Calculated properties

## methylated silica glass (SiCOH) with three Si atoms for every two methyl groups (simulation cell Si$_{27}$C$_{18}$O$_{45}$H$_{54}$), reaction Si-O + H2 → Si-H + H-O of one molecule with one Si-O bond, site selected as typical, Si–O distance 1.64 Å, first shell of 3 O and 1 C for the attacked Si and 2 Si for the leaving O, Si–O–Si = 134°
rev-vdW-DF2 on r2SCAN+rVV10 geometries results
remark: not checked against measurements; the glass is a bond-switching model
energy of the molecule beside the bond before it reacts (relative to the free gas and the empty glass): -0.10 eV

## a-SiCN:H (39 at.% H, Si$_{36}$N$_{22}$C$_{28}$H$_{54}$), reaction Si-CH3 + NH3 → Si-NH2 + CH4 of one molecule with one Si-CH3 bond, scission of one 1.85 Å bond chosen for its low-energy product, with 2 N and 2 C around the attacked silicon and 3 H and 1 Si around the leaving carbon, whose other bonds lie 108°, 110° and 114° from it
r2SCAN+rVV10 results
remark: not checked against measurements; the glass is a bond-switching model
energy of the molecule beside the bond before it reacts (relative to the free gas and the empty glass): -0.33 eV

## a-SiOCN containing 11 at.% H (Si$_{40}$O$_{40}$N$_{18}$C$_{10}$H$_{14}$ cell), reaction Si-C + NH3 → Si-NH2 + H-C of one molecule with one Si-C bond, at one 1.98 Å bond picked for a low transition state and for a low product, with the attacked Si bonded to 2 O, 1 N and 1 C, and the leaving C to 2 H and 2 Si at angles of 97°, 109° and 140° to the bond
r2SCAN on r2SCAN+rVV10 geometries results
remark: not checked against measurements; the glass is a bond-switching model; other bonds change too
energy of the molecule beside the bond before it reacts (relative to the free gas and the empty glass): -0.11 eV